Simulation summary

MACE-MPA-0 (machine-learned potential) run on Hf2V3Pt [R-3m] (remark: without LO-TO splitting) finished: highest-frequency Γ mode without LO–TO splitting = 241 1/cm